Simulation summary

Crystal, System, Theory, Remark, Result
hydroxylated α-Al₂O₃(0001) surface with 5.1 nm⁻² terminal and 5.1 nm⁻² bridging OH, "reaction O-H* + ZrCl4 → O-ZrCl3* + HCl (first ligand exchange), simulation box cross-sectional area: 1.37 nm2", transition-state theory on HSE06-D3(BJ)//r2SCAN+rVV10, r2SCAN+rVV10 missed its lab check on barriers; other bonds change too; the products lie above the transition state, common logarithm of the rate coefficient in s⁻¹ for reaction from the adsorbed state at T = 100 °C -2.3; common logarithm of the rate coefficient in s⁻¹ for reaction from the adsorbed state at T = 200 °C 0.7; common logarithm of the rate coefficient in s⁻¹ for reaction from the adsorbed state at T = 300 °C 2.6; common logarithm of the rate coefficient in s⁻¹ for reaction from the adsorbed state at T = 400 °C 4.0
Ru atom inserted into amorphous GeSe, "cell average, taking the minimum-energy configuration from each cell", DFT-r2SCAN, "not checked against measurements; a learned potential made the glass; a charge between them is left out, as it didn't stay on the guest", ε(0/2+) − Ev 0.19 eV
hydroxylated monoclinic HfO₂(-111) with 2.3 terminal OH and 2.3 bridging OH per nm², "recoil ejection of H from the surface, individual trajectory of hydrogen recoiling perpendicularly outward from the very top of the slab, initial kinetic energy 5.892 eV, 1 H–O bond to the surface, 0 K, 1.31 nm² cell", r2SCAN molecular dynamics, -, H kinetic energy perpendicular to the surface at 1.69 fs 4.04 eV; H kinetic energy perpendicular to the surface at 3.93 fs 1.44 eV; H kinetic energy perpendicular to the surface at 8.69 fs 0.24 eV; H kinetic energy perpendicular to the surface at 16.61 fs 0.21 eV; H kinetic energy perpendicular to the surface at 24.5 fs 0.20 eV
bare TiN(100) surface, "one impact of a neutral 50 eV Ar atom, 0° (normal) incidence, 1.08 Å from N at the surface top and 1.12 Å from Ti 0.2 Å below the top, 0 K, depth below the topmost host atom, negative for positions above it", r2SCAN molecular dynamics, "one trajectory, not a mean", E_kin of the slab at 361.9 fs 9.66 eV
SiO₂ on 4H-SiC(0001) and (000-1) (model 4), C atom (bonded to 1 C at 1.64 Å and 3 Si at 1.90 to 1.94 Å; 1.7 Å from the defect's centre; 1.3 Å into the 4H-SiC from the interface at the Si face (0001) of 4H-SiC) at a regular C-C bond with added F (charge -1; 0.2 Å into the 4H-SiC from the interface at the Si face (0001) of 4H-SiC) in a stack, r2SCAN ΔSCF on HSE06 geometries, atoms' shifts narrowly missed their lab check; one small model of the interface; the passivant doesn't stay bonded at the defect, shift in the carbon 1s core-electron binding energy from its mean inside the pristine 4H-SiC 0.28 eV
monoclinic ZrO₂, "Si_Zr-Y_Zr, charge 0, spin 1/2, about C1 symmetry, nucleus: Zr with 7 O at 2.05 to 2.31 Å, 2.12 Å from the atom with the most spin", DFT-HSE06, "a lower, rearranged state exists; the isotropic part lacks core polarization", anisotropic component (A∥ − A_iso)/2 of the ⁹¹Zr hyperfine tensor -1.06 MHz
BF₂* → BF* + F* on Ir(100), -, harmonic transition-state theory on optB88-vdW//rev-vdW-DF2, the same calculation in rev-vdW-DF2 missed its lab check on barriers, "log10 of the forward rate coefficient in s⁻¹ at 200 °C 3.6; log10 of the forward rate coefficient in s⁻¹ at 300 °C 5.0; log10 of the forward rate coefficient in s⁻¹ at 400 °C 6.1; log10 of the site-normalized backward rate constant in s⁻¹ at unit coverages, 300 °C 8.2"
amorphous indium gallium oxide with an atomic In:Ga ratio of 2:1, "O atom (bonded to 3 In and 1 Ga at 1.90 to 2.47 Å), defect-free quenched configuration #4", LAK on r2SCAN geometries, such values missed their lab check; a learned potential made the glass, ¹⁷O C_Q 2.44 MHz